First-principles data

According to DFT-PBEsol, interstitial Fe in beta-Si3N4 (P63/m) (neutral, 2 unpaired electrons) (remark: rough, as an atom is too loosely held to be harmonic) has a smallest eigenvalue of the on-site force-constant matrix of Fe of 1.4 eV/Å², an intermediate principal value of the onsite force-constant tensor Φii of the iron atom of 1.4 eV/Å² and an on-site IFC of Fe (stiffest axis) of 2.1 eV/Å².
According to DFT-r2SCAN, Fe_i in alpha-alumina (R-3c) (neutral, 2 unpaired electrons) has a smallest eigenvalue of the on-site force-constant matrix of Fe of 8.9 eV/Å², an intermediate principal value of the onsite force-constant tensor Φii of the iron atom of 8.9 eV/Å² and an on-site IFC of Fe (stiffest axis) of 25.2 eV/Å².